Computed values

Calculations on a Sc_Si center in diamond cubic Si (net spin 0 μB at charge +1 and 1 μB at charge 0, in a metastable form at charge 0) with DD-r2SCAN (remark: it has rearranged away from the named sites; such values missed their lab check) yield an Eem^vert (e⁻ capture, initial q = +1) of 0.71 eV, a vertical optical ionization energy, electron to the conduction band, initial charge state 0 of 0.85 eV, a vertical emission energy for radiative capture of a hole by the defect in charge state 0 of 0.29 eV and an E_abs for hole photoemission to the valence band from q = +1 (vertical) of 0.44 eV.
Calculations on Si-site vanadium in α-quartz SiO2 [P3221] (net spin 1 μB at charge 0 and 2 μB at charge -1) with DD-r2SCAN (remark: such values missed their lab check) yield an Eem^vert (e⁻ capture, initial q = 0) of 3.16 eV, a vertical optical ionization energy, electron to the conduction band, initial charge state -1 of 6.07 eV, a vertical emission energy for radiative capture of a hole by the defect in charge state -1 of 4.51 eV and an E_abs for hole photoemission to the valence band from q = 0 (vertical) of 7.42 eV.